First-principles data

compound & symmetry & system & theory & result \\
\hline
WRhCoCu & F-43m & - & SCAN & density of states within about 0.2 eV of the Fermi level 0.560 states/eV per atom; mean Fermi velocity 2.643 10⁵ m/s; spin polarisation near the Fermi level 70.97 %; largest spin moment on one atom 1.413 μB \\
Cu$_{2}$ZnGa$_{2}$S$_{5}$ & Cm & - & MACE-MPA-0+D3(BJ) (machine-learned potential) & formation energy -0.69 eV/atom \\
Al$_{3}$Te$_{2}$Se$_{2}$ & C2/m & (100) in-plane biaxial strain of +0.75% & r²SCAN & longest distance from Al to its first shell of neighbours 2.953 Å; strain normal to the (100) plane -0.393 % \\
Ag3SbTe4 & C2/m & - & WC & density of states within about 0.2 eV of the Fermi level 0.408 states/eV per atom \\
MgHfRh4Zn2 & P4/mmm & P4/mmm order with 67% unlike pairs & MACE-MPA-0 (machine-learned potential) & volume 14.9 Å³/atom \\
LaAlF6 & Fm-3m & +2% uniaxial strain along [110] & DD-RSH-CAM & calculated band gap 14.05 eV \\
Ba$_{4}$Ga$_{3}$Si & Pmm2 & - & PBEsol & volume 32.7 Å³/atom \\
ordered CuSbSe$_{0.75}$S$_{0.25}$Te & Pm & - & r²SCAN & calculated band gap 0.52 eV \\